Calculated properties

We ran HSE06 on Ni incorporated on the Mn sublattice in MnB (space group I4_1/amd, no. 141) (substitution level 1/16) (remark: doubtful: it includes the strain energy of another functional's geometry) and found that its energy of substitution is -0.02 eV.